Computed values

Compound & Symmetry & System & Method & Result \\
\hline
hafnium zirconium sulfide Hf2ZrS6 & R-3 & ε_biax = -1% in the (0001) plane & vdW-DF-cx & lowest zone-center optical phonon frequency (negative if imaginary) 55.17 cm-1 \\
TiVSiGe & Pmm2 & +3.6% biaxial strain in the (001) plane & PBEsol & electronic density of states near the Fermi level (within about 0.2 eV) 0.685 states/eV per atom \\